Within LAK ΔSCF on r²SCAN geometries, a Zn atom (neighbours O at 1.89, 1.90, 1.98 and 2.37 Å; nearest metal Zn at 2.81 Å; 2.37 Å from the defect) at interstitial H (charge +1; as a hydroxyl; nearest metals Zn at 2.4 Å, Zn at 2.6 Å, In at 2.6 Å, In at 2.8 Å and In at 3.0 Å) in indium zinc oxide (amorphous, 1 In per 1 Zn) (remark: not checked against measurements; a learned potential made the glass; without the cell's charged background, about 0.2 eV higher per unit of positive charge) is found to have a Zn 2p chemical shift in binding energy, referenced to the average of all Zn sites in the defect-free film of 0.54 eV.
Vanadium (V, which isn't a vacancy) on Zn's site in wurtzite ZnO (P63mc) (charge +3, atom: Zn with 4 O at 1.92 to 2.23 Å, 3.3 Å from the defect) was studied in r²SCAN ΔSCF (remark: such values missed their lab check, which had only other elements), where its Zn 2p binding energy shift with respect to the pristine bulk equals 1.51 eV, its initial-state contribution to the Zn 2p core-level shift relative to the perfect crystal equals 1.59 eV and its final-state term of the Zn 2p CLS (referenced to the defect-free bulk) equals -0.08 eV.
Within LAK ΔSCF on r²SCAN geometries, a Zn atom (with a share of the trapped electrons; neighbours O at 1.97, 1.97 and 2.07 Å; nearest metal Zn at 2.52 Å; 2.16 Å from the defect) at interstitial H (charge -1; as a hydroxyl; nearest metals Zn at 2.2 Å, Zn at 2.4 Å, Zn at 2.4 Å, Zn at 2.4 Å and Zn at 2.4 Å) in indium zinc oxide (amorphous, 1 In per 3 Zn) (remark: not checked against measurements; a learned potential made the glass; it may ionize in a larger cell; metals trap two of the electrons, and in HSE06 such forms are almost never as stable as charge +1; without the cell's charged background, about 0.2 eV higher per unit of positive charge) is found to have a Zn 2p chemical shift in binding energy, referenced to the average of all Zn sites in the defect-free film of -0.30 eV.
A Zn atom (with a share of the trapped electrons; neighbours O at 1.92, 1.95 and 2.41 Å; nearest metal Ga at 2.57 Å; 1.67 Å from the defect) at an O vacancy (charge 0; the missing O was bonded to 1 In, 2 Ga and 1 Zn; nearest metals Zn at 1.7 Å, Ga at 1.8 Å, Ga at 1.9 Å, In at 2.5 Å and Zn at 3.7 Å) in low-density amorphous InGaZnO4 (5.24 g/cm³) was studied in HSE06 ΔSCF on r²SCAN geometries (remark: not checked against measurements; a learned potential made the glass), where its Zn 2p chemical shift in binding energy, referenced to the average of all Zn sites in the defect-free film equals 0.05 eV.
Within HSE06 ΔSCF on r²SCAN geometries, a Zn atom (with a share of the trapped electrons; neighbours O at 1.98, 1.98 and 2.29 Å; nearest metal Zn at 2.51 Å; 2.93 Å from the defect) at interstitial H (charge -1; as a hydroxyl; nearest metals Ga at 2.3 Å, Zn at 2.5 Å, Zn at 2.8 Å, Zn at 2.9 Å and Zn at 3.0 Å) in gallium zinc oxide (amorphous, 1 Ga per 1 Zn) (remark: not checked against measurements; a learned potential made the glass; metals trap two of the electrons, and in HSE06 such forms are almost never as stable as charge +1; includes a lasting rearrangement of the glass; without the cell's charged background, about 0.2 eV higher per unit of positive charge) is found to have a Zn 2p chemical shift in binding energy, referenced to the average of all Zn sites in the defect-free film of 0.10 eV.
Within LAK ΔSCF on r²SCAN geometries, a Zn atom (neighbours O at 1.97, 2.01 and 2.02 Å; H at 1.62 Å; nearest metal Zn at 2.82 Å; 1.62 Å from the defect) at an O vacancy holding two H (charge 0; as two H on metals; the missing O was bonded to 1 In and 3 Zn; nearest metals Zn at 1.9 Å, Zn at 2.1 Å, Zn at 2.3 Å, In at 2.6 Å and Zn at 3.1 Å) in In-Ga-Zn oxide (amorphous, 1:1:4 metal atomic ratio) (remark: not checked against measurements; a learned potential made the glass) is found to have a Zn 2p chemical shift in binding energy, referenced to the average of all Zn sites in the defect-free film of 0.38 eV.
A Zn atom (neighbours O at 2.05, 2.06, 2.07, 2.10 and 2.31 Å; nearest metal Zn at 2.82 Å) in In-Ga-Zn oxide (amorphous, 1:1:2 metal atomic ratio) (non-defective cell, melt-quench realization 5) was studied in HSE06 ΔSCF on r²SCAN geometries (remark: not checked against measurements; a learned potential made the glass), where its Zn 2p chemical shift in binding energy, referenced to the average of all Zn sites in the defect-free film equals 0.40 eV.
Within LAK ΔSCF on r²SCAN geometries, a metal with a share of the trapped electrons at interstitial H (charge -1; with two electrons trapped on metals) in indium zinc oxide (amorphous, 1 In per 2 Zn) (remark: not checked against measurements; a learned potential made the glass; without the cell's charged background, about 0.2 eV higher per unit of positive charge; most sites may ionize in a larger cell; most sites are probably less stable than at charge +1) is found to have an average Zn 2p binding energy shift for 4 sites occupied by Zn, with respect to the Zn average in the defect-free film of 0.05 eV, a lowest shift in Zn 2p core-electron binding energy (ΔCEBE) among 4 zinc sites, measured from the zinc mean in the defect-free film of -0.12 eV and a Zn 2p core-level shift (CLS) from the mean Zn 2p BE of the defect-free film, maximum across the 4 sites that are Zn of 0.46 eV.
Within r²SCAN ΔSCF, a Zn atom (neighbours O at 1.93, 1.96, 2.16 and 2.30 Å; H at 1.65 Å; nearest metal Zn at 2.95 Å; 1.65 Å from the defect) at an O vacancy holding two H (charge +2; as one H on metal and a hydroxyl; the missing O was bonded to 1 In and 3 Zn; nearest metals Zn at 1.8 Å, In at 2.0 Å, Zn at 2.4 Å, Zn at 2.4 Å and In at 3.6 Å) in In-Ga-Zn oxide (amorphous, 5:1:6 metal atomic ratio) (remark: not checked against measurements; a learned potential made the glass; includes a lasting rearrangement of the glass; without the cell's charged background, about 0.2 eV higher per unit of positive charge) is found to have a Zn 2p chemical shift in binding energy, referenced to the average of all Zn sites in the defect-free film of 0.11 eV.
Within HSE06 ΔSCF on r²SCAN geometries, a Zn atom (neighbours O at 1.88, 1.93, 1.95 and 2.12 Å; nearest metal Zn at 2.90 Å) in In-Ga-Zn oxide (amorphous, 2:2:1 metal atomic ratio) (non-defective cell, melt-quench realization 2) (remark: not checked against measurements; a learned potential made the glass) is found to have a Zn 2p chemical shift in binding energy, referenced to the average of all Zn sites in the defect-free film of -0.28 eV.
A Zn atom (neighbours O at 1.90, 2.00, 2.02 and 2.05 Å; nearest metal Zn at 2.91 Å; 2.43 Å from the defect) at interstitial H (charge +1; as a hydroxyl; nearest metals Zn at 2.3 Å, Zn at 2.4 Å, Zn at 2.8 Å, In at 2.9 Å and Zn at 2.9 Å) in In-Ga-Zn oxide (amorphous, 4:2:3 metal atomic ratio) was studied in HSE06 ΔSCF on r²SCAN geometries (remark: not checked against measurements; a learned potential made the glass; without the cell's charged background, about 0.2 eV higher per unit of positive charge), where its Zn 2p chemical shift in binding energy, referenced to the average of all Zn sites in the defect-free film equals 0.08 eV.
A Zn atom (neighbours O at 1.98, 2.01 and 2.02 Å; H at 1.69 Å; nearest metal Zn at 2.79 Å; 1.68 Å from the defect) at an O vacancy holding one H (charge -1; as H on metal; the missing O was bonded to 4 Zn; nearest metals Zn at 1.8 Å, Zn at 1.9 Å, Zn at 2.1 Å, Zn at 2.7 Å and Zn at 3.1 Å) in amorphous In-Zn oxide (In:Zn = 1:5) was studied in HSE06 ΔSCF on r²SCAN geometries (remark: not checked against measurements; a learned potential made the glass; it may ionize in a larger cell; metals trap two of the electrons, and in HSE06 such forms are almost never as stable as charge +1; without the cell's charged background, about 0.2 eV higher per unit of positive charge), where its Zn 2p chemical shift in binding energy, referenced to the average of all Zn sites in the defect-free film equals 0.64 eV.
Within r²SCAN ΔSCF, a Zn atom (with a share of the trapped electrons; neighbours O at 1.83 and 2.14 Å; nearest metal Ga at 2.35 Å; 1.29 Å from the defect) at an O vacancy (charge 0; the missing O was bonded to 1 Ga and 2 Zn; nearest metals Zn at 1.3 Å, Ga at 1.8 Å, Zn at 2.8 Å, Ga at 3.0 Å and Zn at 3.1 Å) in gallium zinc oxide (amorphous, 2 Ga per 1 Zn) (remark: not checked against measurements; a learned potential made the glass; includes a lasting rearrangement of the glass) is found to have a Zn 2p chemical shift in binding energy, referenced to the average of all Zn sites in the defect-free film of 0.03 eV.
A Zn atom (with a share of the trapped electrons; neighbours O at 1.88 and 2.07 Å; nearest metal Zn at 2.54 Å; 4.51 Å from the defect) at interstitial H (charge -1; as a hydroxyl; nearest metals Zn at 2.4 Å, Zn at 2.4 Å, Zn at 2.6 Å, Zn at 2.6 Å and Zn at 3.3 Å) in gallium zinc oxide (amorphous, 1 Ga per 5 Zn) was studied in HSE06 ΔSCF on r²SCAN geometries (remark: not checked against measurements; a learned potential made the glass; it may ionize in a larger cell; metals trap two of the electrons, and in HSE06 such forms are almost never as stable as charge +1; includes a lasting rearrangement of the glass; without the cell's charged background, about 0.2 eV higher per unit of positive charge), where its Zn 2p chemical shift in binding energy, referenced to the average of all Zn sites in the defect-free film equals 0.15 eV.
A Zn atom (neighbours O at 1.85, 1.94 and 2.09 Å; H at 1.83 Å; nearest metal Zn at 2.69 Å; 1.83 Å from the defect) at an O vacancy holding two H (charge +2; as one H on metal and a hydroxyl; the missing O was bonded to 1 Ga and 3 Zn; nearest metals Ga at 1.9 Å, Zn at 1.9 Å, Zn at 2.1 Å, Zn at 2.8 Å and Zn at 3.3 Å) in gallium zinc oxide (amorphous, 1 Ga per 2 Zn) was studied in r²SCAN ΔSCF (remark: not checked against measurements; a learned potential made the glass; without the cell's charged background, about 0.2 eV higher per unit of positive charge), where its Zn 2p chemical shift in binding energy, referenced to the average of all Zn sites in the defect-free film equals 0.52 eV.
Zn on Si's site next to Zn on Si's site in diamond cubic Si (Fd-3m) (charge -2, atom: Zn with 3 Si at 2.33 Å and 1 Zn at 2.88 Å, part of the defect) was studied in HSE06 ΔSCF on r²SCAN geometries (remark: such values missed their lab check, which had only other elements; one k-point can split like atoms by about 0.3 eV), where its Zn 2p core-level shift with respect to Zn_Si in the -2 charge state equals 0.74 eV.